Simulation summary

r2SCAN+rVV10 run on MgZr2N [R3m], neutral Mg vacancy, 28-atom cell, from the pure elements finished: defect formation energy = 2.4 eV
PBEsol run on RuCoNiAl3 [P4mm], Sn substitutional on Al (next to 6 Al, 4 Co and 4 Ni), 1 in 12 finished: density of states within about 0.4 eV of the Fermi level = 0.468 states/eV per atom, spin polarisation near the Fermi level = 1.61 %, net spin moment of the cell = 0.580 μB, largest spin moment on one atom = 0.190 μB